Calculated properties

Formula & Space group & Case & Method & Result \\
\hline
monoclinic Ga$_3$Ni$_2$Y$_2$ & C2/m & applied [010]–[001] shear of +1.5% & vdW-DF-C09 & mean density of states in a window of roughly ±0.2 eV centred on E$_F$ 0.713 states/eV per atom \\
red lead (Pb$_3$O$_4$) & - & under uniaxial strain of -3.6% in the [110] direction & r2SCAN meta-GGA & avg. transverse strain ε$_T$ 0.791 % \\
monoclinic Al$_2$WTi$_2$ & C2/m & - & DFT (PBEsol) & mean density of states in a window of roughly ±0.2 eV centred on E$_F$ 0.697 states/eV per atom; Voigt–Reuss–Hill shear modulus 72.53 GPa; modulus of elasticity (Hill average) 186.4 GPa; Hill-averaged Poisson ratio 0.285; longitudinal wave velocity of the polycrystalline aggregate 5.840 km s⁻¹; polycrystalline shear wave velocity 3.204 km s⁻¹ \\
hexagonal VTaNa$_2$S$_4$ & P$\bar{6}$2m & - & DFT (PBEsol) & hole effective mass (harmonic mean over directions) 1.060 m_0; configurational energy (P$\bar{6}$m2 ordering taken as zero) -2.078 meV per atom \\